Simulation summary

Formula	Space group	Case	Theory	Result
Cs$_2$AgBi	Cmcm	-	r2SCAN meta-GGA	crystal density 5.44 g cm⁻³; signed distance to the hull of all other phases (positive above) -18 meV per atom; cohesion energy 2.06 eV per atom
La$_6$Cr$_6$O$_{17}$	C2	-	r2SCAN+U	crystal density 6.68 g cm⁻³; signed distance to the hull of all other phases (positive above) 40 meV per atom
Sr$_2$LaCoO$_5$	C2	-	r2SCAN+U	crystal density 6.00 g cm⁻³; signed distance to the hull of all other phases (positive above) 35 meV per atom
In$_2$SnO$_5$	C2/c	treated as non-magnetic	r2SCAN meta-GGA	crystal density 6.91 g cm⁻³; cohesion energy 4.60 eV per atom
ScVMoO7	P21/c	-	r2SCAN+rVV10	crystal density 3.32 g cm⁻³; cohesion energy 6.23 eV per atom
YAu$_2$InSe$_5$	P-1	-	r2SCAN+rVV10	crystal density 6.62 g cm⁻³; signed distance to the hull of all other phases (positive above) 45 meV per atom; cohesion energy 3.92 eV per atom; density of states at the Fermi level 0.06 per eV per atom
Ti$_2$RuO$_7$	P2$_1$/c	-	r2SCAN+rVV10	crystal density 4.78 g cm⁻³; signed distance to the hull of all other phases (positive above) 34 meV per atom; cohesion energy 6.02 eV per atom; density of states at the Fermi level 0.11 per eV per atom
Ga8C	C2/c	-	r2SCAN meta-GGA	crystal density 5.54 g cm⁻³; signed distance to the hull of all other phases (positive above) 53 meV per atom; cohesion energy 3.32 eV per atom; density of states at the Fermi level 0.19 per eV per atom
TiRuS$_3$	Pm	-	r2SCAN+rVV10	crystal density 4.92 g cm⁻³; signed distance to the hull of all other phases (positive above) 21 meV per atom; cohesion energy 5.31 eV per atom
BaSnSb$_2$S$_6$	C2/c	-	r2SCAN meta-GGA	crystal density 3.72 g cm⁻³; signed distance to the hull of all other phases (positive above) 123 meV per atom; cohesion energy 3.53 eV per atom
yttrium metaborate	C2	-	r2SCAN+rVV10	crystal density 3.25 g cm⁻³; signed distance to the hull of all other phases (positive above) 58 meV per atom; cohesion energy 6.99 eV per atom
Zn$_2$FeScO$_5$	Pm	-	r2SCAN+U	crystal density 4.97 g cm⁻³; signed distance to the hull of all other phases (positive above) 18 meV per atom
SrMgZr$_2$N$_4$	R-3m	-	r2SCAN meta-GGA	crystal density 5.61 g cm⁻³; signed distance to the hull of all other phases (positive above) 28 meV per atom; cohesion energy 5.81 eV per atom
Li$_7$GaCr$_6$O$_{14}$	R-3	-	r2SCAN+U	crystal density 4.44 g cm⁻³
CrRh3O6	P2/c	-	r2SCAN+U	crystal density 7.55 g cm⁻³; signed distance to the hull of all other phases (positive above) 4 meV per atom
KOsBeH$_7$	P1	-	r2SCAN meta-GGA	crystal density 3.67 g cm⁻³; signed distance to the hull of all other phases (positive above) -56 meV per atom; cohesion energy 3.15 eV per atom
Cd17Br32	R-3	-	r2SCAN+rVV10	crystal density 5.56 g cm⁻³; signed distance to the hull of all other phases (positive above) 110 meV per atom; cohesion energy 2.35 eV per atom
Ca$_3$AsP	Pnma	-	r2SCAN meta-GGA	crystal density 2.87 g cm⁻³; signed distance to the hull of all other phases (positive above) 14 meV per atom; cohesion energy 3.84 eV per atom
Zn$_2$PdIrS$_5$	Cmcm	-	r2SCAN+rVV10	crystal density 5.59 g cm⁻³; signed distance to the hull of all other phases (positive above) 398 meV per atom; cohesion energy 3.74 eV per atom; density of states at the Fermi level 0.55 per eV per atom
WB$_6$	P6$_3$/m	-	r2SCAN meta-GGA	crystal density 7.44 g cm⁻³; signed distance to the hull of all other phases (positive above) 85 meV per atom; cohesion energy 6.54 eV per atom; density of states at the Fermi level 0.14 per eV per atom
Sc$_2$TaS$_5$	P6$_3$/mmc	-	r2SCAN+rVV10	crystal density 4.30 g cm⁻³; signed distance to the hull of all other phases (positive above) 113 meV per atom; cohesion energy 5.74 eV per atom; density of states at the Fermi level 0.23 per eV per atom
SnNb$_2$O$_5$	P1	-	r2SCAN+rVV10	crystal density 5.42 g cm⁻³; signed distance to the hull of all other phases (positive above) 62 meV per atom; cohesion energy 6.41 eV per atom; density of states at the Fermi level 0.08 per eV per atom
Sn$_2$Nb$_2$O$_5$	P-1	-	r2SCAN+rVV10	crystal density 5.83 g cm⁻³; signed distance to the hull of all other phases (positive above) 68 meV per atom; cohesion energy 6.07 eV per atom; density of states at the Fermi level 0.07 per eV per atom
Cu$_2$RuWO$_6$	R-3	-	r2SCAN meta-GGA	crystal density 8.08 g cm⁻³; signed distance to the hull of all other phases (positive above) 115 meV per atom; cohesion energy 5.23 eV per atom; density of states at the Fermi level 0.27 per eV per atom